DFT results

| Compound | Space group | Method | ρ_calc [g/cm^3] | Energy above the lowest-energy combination of other phases [meV/atom] | Cohesive energy (E_coh) [eV atom⁻¹] | DOS at the Fermi level [per eV per atom] |
|---|---|---|---|---|---|---|
| ordered Hf0.5Ti0.5C | #166 | r2SCAN+rVV10 | 9.22 | 46 | 7.78 | 0.12 |